formula, symmetry, system, functional, remark, indium-115 isotropic HFC constant [MHz], ¹¹⁵In dipolar hyperfine coupling T (A∥ = A_iso + 2T) [MHz]
bixbyite In2O3, Ia-3, "Mn on In's site, charge +1, spin 3/2, on the In site with 6 O at a mean 2.18 Å, about S6 symmetry, nucleus: In with 6 O at 2.11 to 2.22 Å, 3.82 Å from the atom with the most spin, mean of 6 alike", r²SCAN on HSE06 geometries, the isotropic part lacks core polarization, 11.9, 0.49
InGaZnO4, P2/m, "Sn on Ga's site next to interstitial O, Ga and Zn ordered in rows, charge 0, spin 1/2, about C1 symmetry, nucleus: In with 7 O at 2.17 to 2.38 Å, 2.38 Å from the atom with the most spin", DD-PBE0 on HSE06 geometries, this charge is never the stable one; the isotropic part lacks core polarization, -84.1, -1.92
zinc-blende indium phosphide, -, "V_In defect, charge -2, spin 1/2, about C3v symmetry, nucleus: In with 4 P at 2.55 to 2.58 Å, 2.56 Å from the atom with the most spin, mean of 3 alike", DD-PBE0 on HSE06 geometries, the isotropic part lacks core polarization, -83.2, -2.06